DFT-HSE06 run on regular Si atom (as a self-trapping site) near the interface of amorphous SiO2 on amorphous InGaZnO4 (model 2), site in the amorphous SiO2 film, 5.5 Å off interface 1, CN = 4 (O) (remark: one site in one model; shallow levels aren't counted) finished: q for E_VBM ≤ E_F ≤ E_CBM in a-InGaZnO4 = 0.00 e